* Sn3Si5C2Ge6 (space group P1, triclinic), neutral H interstitial (H_i), 32-atom cell, from the pure elements: PET-OMat-S (machine-learned potential) formation energy -0.91 eV
* In5AsSb4 (space group Cm, monoclinic), neutral In antisite on the Sb site (In_Sb) (site 3 of 4), 30-atom cell, from the pure elements: DFT-LDA (remark: doubtful: it includes the strain energy of another functional's geometry) formation energy 1.29 eV
* Ca2TiO4 (space group Fddd, orthorhombic), neutral vacancy on the Ca sublattice (V_Ca), 28-atom cell, from the pure elements: vdW-DF2 (remark: doubtful: it includes the strain energy of another functional's geometry) formation energy 9.77 eV
* La2PtPdP2 (space group P-6m2, hexagonal), neutral vacancy on the P sublattice (V_P) (next to 3 Pt), 24-atom cell, from the pure elements: r2SCAN+SOC (remark: doubtful: it includes the strain energy of another functional's geometry) formation energy 3.38 eV
* In4Al2P3As3 (space group Pmm2, orthorhombic), neutral As antisite on the In site (As_In) (site 3 of 4), 24-atom cell, from the pure elements: r2SCAN+D3(BJ) formation energy 2.16 eV
* La2AuGe (space group P4/mmm, tetragonal), neutral vacancy on the Ge sublattice (V_Ge), 32-atom cell, from the pure elements: optPBE-vdW (remark: doubtful: it includes the strain energy of another functional's geometry) formation energy 1.10 eV
* NbW2MoS8 (space group Pmm2), neutral W vacancy (site 1 of 2), 24-atom cell, from the pure elements: r2SCAN+D3(BJ) formation energy 6.55 eV
* IrNiGe2 (space group Pmc21), neutral Ge vacancy (next to 2 Ge, 4 Ir and 2 Ni), 32-atom cell, from the pure elements: DFT (PBEsol) formation energy 3.00 eV
* MgLa2Ni3Sb4 (space group P-4m2, tetragonal), neutral vacancy on the Ni sublattice (V_Ni) (5-fold site), 30-atom cell, from the pure elements: hybrid DFT (HSE06) (remark: doubtful: it includes the strain energy of another functional's geometry) formation energy 0.56 eV
* Ga4Al3P7 (space group Imm2), neutral Al vacancy (site 2 of 2), 28-atom cell, from the pure elements: DFT-LDA (remark: doubtful: it includes the strain energy of another functional's geometry) formation energy 5.12 eV
* Ba3Al5 (space group P63/mmc, hexagonal), neutral vacancy on the Ba sublattice (V_Ba) (14-fold site), 32-atom cell, Al-rich: DFT (PBEsol) formation energy 1.62 eV
* In3GaP2Sb2 (space group Pm), neutral In vacancy (site 1 of 3), 32-atom cell, from the pure elements: hybrid DFT (HSE06) (remark: doubtful: it includes the strain energy of another functional's geometry) formation energy 2.05 eV
* Sr2PdNi3Sn4 (space group P-4m2, tetragonal), neutral vacancy on the Sr sublattice (V_Sr), 30-atom cell, from the pure elements: DFT (r2SCAN) formation energy 3.53 eV
* In5AlP6 (space group Pmm2, orthorhombic), neutral Al antisite on the In site (Al_In) (site 3 of 3), 24-atom cell, from the pure elements: DFT-LDA (remark: doubtful: it includes the strain energy of another functional's geometry) formation energy -0.49 eV
* TiTaMo2Co12 (space group P-6m2, hexagonal), neutral Ta antisite on the Mo site (Ta_Mo), 48-atom cell, from the pure elements: OFR2 (remark: doubtful: it includes the strain energy of another functional's geometry) formation energy -0.70 eV
* Tl2SeCl2Br4 (space group I4/m, tetragonal), neutral Br antisite on the Cl site (Br_Cl), 36-atom cell, from the pure elements: PET-OMat-S (machine-learned potential) formation energy 0.34 eV
* PdAg8 (space group I4/mmm), neutral Ag interstitial, 27-atom cell, Pd-rich: hybrid DFT (HSE06) (remark: doubtful: it includes the strain energy of another functional's geometry) formation energy 5.13 eV
* NiAs-type magnesium selenide (space group P63/mmc, hexagonal), neutral vacancy on the Se sublattice (V_Se), 36-atom cell, Se-rich: r2SCAN-L formation energy 4.46 eV
* Cd3ZnSn2O8 (space group Imm2, orthorhombic), neutral Zn antisite on the Cd site (Zn_Cd) (4-fold site), 28-atom cell, from the pure elements: DFT (r2SCAN) formation energy -0.43 eV
* Mg4Zn4S7Se (space group Pm), neutral Zn vacancy (site 4 of 4), 32-atom cell, from the pure elements: MACE-MPA-0 (machine-learned potential) formation energy 3.64 eV
* Mg2Cd2Zn3O7 (space group R3m, rhombohedral), neutral vacancy on the Mg sublattice (V_Mg) (site 1 of 2), 42-atom cell, from the pure elements: PET-OMat-S (machine-learned potential) formation energy 7.70 eV
* FeCo2S4 (space group I41/amd), neutral Co vacancy, 28-atom cell, from the pure elements: DFT (r2SCAN) formation energy 1.70 eV
* B5P2As2Sb (space group R3m, rhombohedral), neutral vacancy on the As sublattice (V_As) (site 1 of 2), 30-atom cell, from the pure elements: DFT (r2SCAN) formation energy 5.83 eV
* Ni4Zn3Ga (space group Pmma, orthorhombic), neutral vacancy on the Ni sublattice (V_Ni) (site 2 of 2), 32-atom cell, from the pure elements: SevenNet-0 (machine-learned potential) formation energy 0.53 eV